Simulation summary

DFT-LDA run on SnGe4Se4Te (R3m), +0.75% biaxial strain in the (0001) plane finished: calculated smallest direct gap = 0.477 eV
WC run on SiGe (R-3m), +0.75% biaxial strain in the (0001) plane finished: calculated smallest direct gap = 0.354 eV